Computed values

Compound; Space group; Functional; Remark; Result
Pt5GeSi; P4/mmm; DFT-r2SCAN; -; "real permittivity ε′ at 633 nm 3.8; dielectric loss factor ε″ at 633 nm wavelength 46"
fairfieldite (Ca2Mn(PO4)2·2H2O); -; DFT-HSE06; -; calculated E_g 5.81 eV
HfF4·3H2O; P2_1/c; r2SCAN+rVV10 shifted to the HSE06 gap; -; "E_onset (direct absorption, α = 1/μm) 8.32 eV; calculated excess of the optical onset over the energy gap 0.06 eV; E_onset (direct absorption, α = 10/μm) 8.72 eV; coefficient of direct absorption for 589 nm light 0.00 per μm; photovoltaic efficiency limit of a 0.5 μm film from direct optical transitions 0.0 %"
Cs3SrSn2Br9; P-3m1; r2SCAN+rVV10; -; VB1–VB2 splitting 1.92 eV
FeCuSb2; P-3m1; r2SCAN + spin-orbit coupling; -; "m_L(Fe) with the spin axis along [0.50 1 −0.33] 0.086 Bohr magnetons; iron orbital moment m_orb for S ∥ a 0.073 Bohr magnetons"
La2ScZrP4; P2/m; DFT-r2SCAN; -; V/N 22.8 Å³ per atom
CrP4O12; P-1; DFT-HSE06; -; calculated minimum vertical gap between the valence and conduction bands 1.48 eV
Sc4RhIr2Ga; R-3m; DFT-r2SCAN; metallic, and in good metals electrons carry most of the heat; "B/G 2.40; longitudinal elastic wave velocity (v_l) 5.02 km s⁻¹; shear wave velocity 2.60 km s⁻¹; average speed of sound 2.91 km s⁻¹; θ_D 336 K; amorphous limit of the lattice thermal conductivity 0.86 W m-1 K-1"